{"compound": "clean (110) surface of tungsten", "system": "isopropoxodimethylaluminium adsorbed on a full inhibitor layer of butanethiol (bound by BuSH → C4H9* + S* + ½ H2; 2.7 per nm²), A = 1.48 nm² per cell", "method": "r²SCAN+rVV10", "shortest Al–S distance between the molecule and an inhibitor (Al in the molecule, S in the inhibitor) [angstrom]": 2.63, "h(Al) of the precursor above the uppermost heavy atom of the unperturbed layer [angstrom]": -0.1, "total Bader charge of the adsorbed molecule [e]": -0.02}